| crystal | symmetry | case | method | remark | result |
|---|---|---|---|---|---|
| Nd2GaAlO6 | P21/c | (010) surface, against: GaN | band alignment (HSE06, as a correction to r2SCAN) | about 0.5 eV more on a face of like energy; 4f levels left out | barrier for electrons from GaN by HSE06 1.77 eV |
| (110)-oriented triclinic Sr2ZrSnSi2O10 surface | P-1, no. 2 | against: GaN | band alignment (HSE06, as a correction to r2SCAN) | - | barrier for electrons from GaN by HSE06 1.39 eV; barrier for holes from GaN by HSE06 1.21 eV; limiting barrier from GaN by HSE06 1.21 eV |
| (100)-oriented orthorhombic SrTh(BO3)2 surface | Pmn2_1, no. 31 | against: GaN | band alignment (HSE06, as a correction to r2SCAN) | - | barrier for electrons from GaN by HSE06 2.03 eV; barrier for holes from GaN by HSE06 1.38 eV; limiting barrier from GaN by HSE06 1.38 eV |
| (001)-oriented calcium ferrite-type MgAl2O4 surface | Pnma, no. 62 | against: GaN | band alignment (HSE06, as a correction to r2SCAN) | - | barrier for electrons from GaN by HSE06 1.95 eV; barrier for holes from GaN by HSE06 2.04 eV; limiting barrier from GaN by HSE06 at the most stable face 1.95 eV |
| SrHf(BO3)2 | R-3 | (01-12) surface, against: GaN | band alignment (HSE06, as a correction to r2SCAN) | - | barrier for electrons from GaN by HSE06 1.71 eV; barrier for holes from GaN by HSE06 2.13 eV; limiting barrier from GaN by HSE06 at the most stable face 1.71 eV |
| Ca3WO6 | R3 | (11-20) surface, against: GaN | band alignment (HSE06, as a correction to r2SCAN) | a learned potential puts a cut that couldn't be used 0.31 J/m² lower | barrier for electrons from GaN by HSE06 0.89 eV; barrier for holes from GaN by HSE06 1.01 eV; limiting barrier from GaN by HSE06 at the most stable face 0.89 eV |
| GdLuGaAlO6 | P21 | (100) surface | band alignment (HSE06, as a correction to r2SCAN) | a learned potential puts a cut that couldn't be used 0.15 J/m² lower | barrier for electrons from GaN by HSE06 2.64 eV; barrier for holes from GaN by HSE06 0.87 eV; limiting barrier from GaN by HSE06 at the most stable face 0.87 eV |